Calculated properties

Calculations on ordered GaAl₀.₅In₀.₅O₃ (R3, rhombohedral) with r2SCAN yield a density of 6.231 g/cm³, a mean distance to the nearest neighbour of 1.930 Å, a lattice constant a of 5.061 Å, a lattice constant c of 13.59 Å, a mean distance from Al to its 6 nearest neighbours of 1.929 Å and a mean distance from In to its 6 nearest neighbours of 2.180 Å.
Calculations on Br₁₂Cs₄PbSn₃ (Im3̄m, cubic) with r2SCAN yield a density of 4.247 g/cm³, a mean distance to the nearest neighbour of 3.157 Å, a lattice constant a of 11.71 Å, a mean distance from Pb to its 6 nearest neighbours of 2.960 Å and a mean distance from Sn to its 6 nearest neighbours of 2.917 Å.
Calculations on ordered Sc₀.₅Al₀.₅N (Pmmn, orthorhombic) with LDA yield a density of 4.322 g/cm³, a mean distance to the nearest neighbour of 2.060 Å, a lattice constant a of 2.983 Å, a lattice constant b of 4.327 Å, a lattice constant c of 5.951 Å and a mean distance from Al to its 6 nearest neighbours of 2.080 Å.
With PBEsol, we obtain for Al2In2PAs3 (Amm2) a density of 4.533 g/cm³, a mean distance to the nearest neighbour of 2.472 Å, a lattice constant a of 4.114 Å, a lattice constant b of 8.251 Å, a lattice constant c of 11.64 Å and a mean distance from In to its 4 nearest neighbours of 2.595 Å.
With PBE, we obtain for ordered Ba₀.₅Sr₁.₅In₂O₅ (P1, triclinic) a density of 5.683 g/cm³, a mean distance to the nearest neighbour of 2.203 Å, a lattice constant a of 5.959 Å, a lattice constant b of 6.169 Å, a lattice constant c of 9.130 Å and a mean distance from Ba to its 7 nearest neighbours of 2.814 Å.
Calculations on HfSi2O6 (C2) with PBEsol yield a density of 3.927 g/cm³, a mean distance to the nearest neighbour of 1.659 Å, a lattice constant a of 9.838 Å, a lattice constant b of 4.911 Å, a lattice constant c of 5.791 Å and a β of the conventional cell of 92.22 °.
With PBE, we obtain for O₁₂Sn₃Sr₄Zr (P4/m, tetragonal) a density of 5.946 g/cm³, a mean distance to the nearest neighbour of 2.183 Å, a lattice constant a of 5.762 Å, a lattice constant c of 8.327 Å, a mean distance from Sn to its 6 nearest neighbours of 2.081 Å and a mean distance from Zr to its 6 nearest neighbours of 2.092 Å.
Calculations on Ag₄Na₂S₃ (C2/m, monoclinic) with r2SCAN yield a density of 5.251 g/cm³, a mean distance to the nearest neighbour of 2.579 Å, a lattice constant a of 16.28 Å, a lattice constant b of 4.177 Å, a lattice constant c of 11.20 Å and a β of the conventional cell of 107.8 °.
With PBE, we obtain for AsPSe₁₀Ti₂Tl₂ (Cm, monoclinic) a density of 4.755 g/cm³, a mean distance to the nearest neighbour of 2.450 Å, a lattice constant a of 19.23 Å, a lattice constant b of 7.411 Å, a lattice constant c of 6.985 Å and a β of the conventional cell of 100.8 °.
With PBE+D3(BJ), we obtain for Br₄CaZn (C2/m, monoclinic) a density of 4.143 g/cm³, a mean distance to the nearest neighbour of 2.694 Å and a mean distance from Ca to its 6 nearest neighbours of 2.865 Å.
Calculations on Fe₂In₃S₈Sc (R3̄m, rhombohedral) with PBE yield a density of 4.191 g/cm³, a mean distance to the nearest neighbour of 2.417 Å, a lattice constant a of 7.548 Å, a lattice constant c of 18.25 Å, a mean distance from In to its 6 nearest neighbours of 2.653 Å and a mean distance from Sc to its 6 nearest neighbours of 2.596 Å.
With PBE, we obtain for luzonite-type InGa3P4 (P-43m) a density of 4.186 g/cm³, a mean distance to the nearest neighbour of 2.420 Å, a lattice constant a of 5.622 Å, a mean distance from In to its 4 nearest neighbours of 2.532 Å and a mean distance from Ga to its 4 nearest neighbours of 2.404 Å.